1T-NbS₂, Pt on the Nb site (PtNb), substitution level 1/9
functional: GFN1-xTB (tight binding)
density of states within about 0.4 eV of the Fermi energy: 0.928 states/eV per atom

hexagonal HfZr₃N₄ (P-6m2), neutral Hf antisite on the Zr site (HfZr) (site 2 of 2), 32-atom simulation cell
functional: OFR2
density of states within about 0.4 eV of the Fermi energy: 0.265 states/eV per atom